r2SCAN with HSE06 band edges gives Cu on Hf's site in HfZrO4 in Cmmm (remark: not converged with the cell's size; less sure for a partly filled d or f shell; the host's gap may be too narrow; this method missed its lab check) a transition level above valence band (0/-1) of 0.60 eV and a transition level below conduction band (0/-1) of 4.70 eV. PBEsol on rescaled r2SCAN geometries predicts that interstitial O paired with Ta substituting for Al in Al in Fm3̄m (108-atom host supercell) (remark: not checked against measurements; the interaction reaches far, so further shells and periodic images may matter; only an order of magnitude, with no vibrational entropy) has a log10 of the equilibrium pairing constant (the pairs' concentration over the product of the lone atoms', all per host atom, in dilute solution at 100 °C) of 2.3 and a log10 of the equilibrium pairing constant (the pairs' concentration over the product of the lone atoms', all per host atom, in dilute solution at 400 °C) of 1.7.